Computed values

We ran DFT-PBEsol on Ba1 Na2 O4 Si1 (space group I-42m) and found that its magnetization M is 0.00 Bohr magnetons per atom.
When Ba1 K4 O9 Si3 (space group Ama2) is calculated with DFT-r2SCAN, the magnetization M is 0.00 Bohr magnetons per atom.
We ran DFT-r2SCAN on H4 Sr1 Zn1 (space group I4_1/a) and found that its magnetization M is 0.00 Bohr magnetons per atom.
When Be6 F30 K7 Li6 P1 (space group R3) is calculated with r2SCAN+rVV10, the magnetization M is 0.00 Bohr magnetons per atom.
We ran DFT-PBEsol on Ti2NbGeC2 (space group P63/mmc) and found that its magnetization M is 0.00 Bohr magnetons per atom.
When Br2 Hg2 Se1 (space group I-4m2) is calculated with r2SCAN+D4, the magnetization M is 0.00 Bohr magnetons per atom.
We ran DFT-r2SCAN on Ba1 P2 Sn2 (space group P4_2mc) and found that its magnetization M is 0.00 Bohr magnetons per atom.
We ran r2SCAN+U on cubic cobalt monoxide (space group Fm-3m) and found that its magnetization M is 0.00 Bohr magnetons per atom.
We ran DFT-r2SCAN on As4 Sn3 Y1 (space group Pm-3m) and found that its magnetization M is 0.00 Bohr magnetons per atom.
We ran r2SCAN+rVV10 on Cu1 K1 Se1 (space group P6_3/mmc) and found that its magnetization M is 0.00 Bohr magnetons per atom.
We ran DFT-r2SCAN on C1 N4 Th1 Zr1 (space group Pm) and found that its magnetization M is 0.00 Bohr magnetons per atom.
We ran DFT-r2SCAN on H3 Hf5 (space group R-3m) and found that its magnetization M is 0.00 Bohr magnetons per atom.
When AcH3 (actinium trihydride) (space group Fm-3m) is calculated with DFT-r2SCAN, the magnetization M is 0.00 Bohr magnetons per atom.
When Ca1 Li2 Pd2 (space group I4/mmm) is calculated with DFT-PBEsol, the magnetization M is 0.00 Bohr magnetons per atom.
We ran DFT-r2SCAN on Cl2 Li3 N3 (space group C2/m) and found that its magnetization M is 0.00 Bohr magnetons per atom.
When Cu1 Ge2 In1 P4 (space group I-42m) is calculated with DFT-r2SCAN, the magnetization M is 0.00 Bohr magnetons per atom.